Simulation summary

Nd<sub>2</sub>PbSi<sub>2</sub>Se<sub>8</sub> (C2/c, #15) | r²SCAN+rVV10 | total (electronic + ionic) dielectric constant: 16.2
AlIn<sub>3</sub>N<sub>4</sub> (Pmn2<sub>1</sub>, #31), temperature: 300 | r2SCAN | lattice thermal conductivity along the most conductive direction at 300 K (BTE, r2SCAN): 55.06 W/(m·K) | average lattice thermal conductivity κ<sub>L</sub> at 300 K without isotope scattering (Boltzmann transport equation, r2SCAN): 50.16 W/(m·K) | four-phonon (4ph) share of scattering among the phonons responsible for heat transport at 300 K from the Peierls–Boltzmann equation in r2SCAN: 5.2 % | phonon mean free path at 50% cumulative lattice thermal conductivity at 300 K (BTE, r2SCAN): 378.5 nm | a-axis lattice thermal conductivity at 300 K (r2SCAN, phonon BTE): 50.02 W/(m·K) | κ<sub>L</sub> along b at 300 K (r2SCAN, phonon BTE): 44.16 W/(m·K)
Bi<sub>3</sub>Au<sub>8</sub>Sr (R3m, #160) | r²SCAN+rVV10 | rigidity modulus: 26 GPa | Young's modulus: 71 GPa
InCdSbTe (Pca2<sub>1</sub>, #29), temperature: 600, bands: hse06, carriers: holes, doping: 19 | phonons at Γ and the response to a field (r²SCAN+rVV10) | static relative permittivity supplied to AMSET: 12.7 | effective polar optical phonon energy: 20 meV
InTi<sub>2</sub>N MAX phase | r2SCAN | electrical resistivity of a square nanowire 8 nm wide at 300 K (r2SCAN, with any SOC correction): 54.0 uOhm cm | Drude relaxation time at 300 K (r2SCAN, with any spin-orbit correction): 12.6 fs | phonon contribution to the resistivity at 77 K from Ziman's formula with the r2SCAN functional and any spin-orbit coupling (SOC) correction: 2.90 uOhm cm | ħω_p (r2SCAN, incl. any SOC correction): 3.40 eV | phonon-limited TCR at 300 K (r2SCAN, including any SOC correction): 0.424 % per K | electrical resistivity anisotropy ratio (max/min): 1.09
WMn<sub>3</sub>O<sub>6</sub> (R-3, #148) | harmonic phonons in HSE06 (as a correction to r²SCAN's, with PBEsol+U's Born charges) | 1D u<sub>rms</sub> (O, 298 K, HSE06): 0.094 angstrom | O-projected mean phonon frequency ⟨ω⟩ from HSE06: 415 cm-1
Ga<sub>2</sub>MgTe<sub>4</sub> (I-4, #82) | r²SCAN's bands fitted to HSE06's (with spin-orbit coupling) | HSE06 band gap of the underlying bands, including spin–orbit coupling: 1.90 eV
NbNa<sub>3</sub>O<sub>4</sub> (Pmn2<sub>1</sub>, #31) | r²SCAN+U | calculated smallest direct band-gap energy E<sub>g</sub>,dir: 4.75 eV
In2GeTe (I-42d) | G0W0 with spin-orbit coupling | calculated E<sub>g</sub>: 0.28 eV
Pt<sub>3</sub>SrAs (P4mm, #99) | the bands' velocities (r²SCAN, with PBEsol's spin-orbit correction) | plasma energy ħω_p (r2SCAN): 4.39 eV
Ag3Ga3SiSe8 (P-4), temperature: 300 | HSE06 | maximum directional lattice thermal conductivity κ<sub>lat</sub> at T = 300 K (BTE with HSE06 force constants): 1.19 W/(m·K) | isotropic average of κ<sub>l</sub> at 300 K in the absence of isotopic disorder (HSE06 Boltzmann transport calculation): 1.14 W/(m·K) | fraction of the scattering of heat-carrying phonons arising from four-phonon (4ph) processes in an HSE06 Boltzmann transport calculation at 300 K: 19.9 % | mean free path above which phonons carry half of the heat at 300 K (Boltzmann transport, HSE06): 68.9 nm | lattice contribution to the a-axis thermal conductivity at 300 K (HSE06 + BTE): 1.19 W/(m·K) | κ<sub>ph</sub>,b (300 K, HSE06 BTE): 1.19 W/(m·K)
Ru<sub>3</sub>Zr<sub>2</sub>Y (P-3m1, #164) | r2SCAN | calculated density: 8.84 g cm⁻³ | energy above the convex hull of competing phases: 28 meV/atom | atomization energy per atom: 6.32 eV per atom | total density of states (TDOS) at E<sub>F</sub>: 0.28 per eV per atom